DFT results

a-SiO2 slab with 4.1 surface OH per nm², reaction O-H* + Hf(NO3)4 → O-Hf(NO3)3* + HNO3 at a full inhibitor layer of acetic acid (bound by AcOH + OH* → C2H3O2* + H2O; 3.4 per nm²), less one molecule per cell,, 1.45 nm² of surface per supercell by r²SCAN+rVV10 (remark: one patch of a glass that a learned potential made; the slab has a lower form) => shorter of the two H-O distances involved in the reaction at the transition state 1.20 Å, longer of the two H-O distances involved in the reaction at the transition state 1.21 Å, TS Hf–O distance (reacting, shortest of 3) 2.12 Å, maximum reacting Hf-O separation at the transition state among 3 3.27 Å